When the band of the O-H stretch of OH bonded to B (one mode per cell) at the reacting site before the step B-O-H* + Hf(NMe2)4 → B-O-Hf(NMe2)3* + HNMe2 (earlier: BCl3 binds at O-H and loses Cl as HCl, then H2O replaces the grafted group's Cl with OH, releasing HCl (twice)) on (101) surface of α-cristobalite SiO2 with 4.9 Q³ silanols/nm² (A_cell = 1.6 nm²) is calculated with PBEsol (remark: not checked against measurements; rough, from few k-points), the integrated IR absorption intensity per cell, summed over both in-plane polarisations is 51 km/mol.
We ran r²SCAN+rVV10 on the band of the bend of SiH bonded to three Si (mixed with the bend of SiH bonded to Ge and two Si; one mode per cell) beside the reacting site before the step SiH2Cl2(g) → SiHCl2* + H* (at two bonded surface atoms (bare Ge and bare Ge)) on otherwise hydrogen-terminated Si(110) surface (A_cell = 1.3 nm²) (remark: not checked against measurements) and found that its integrated IR absorption intensity per cell, polarised along the surface normal is 0.0 km/mol.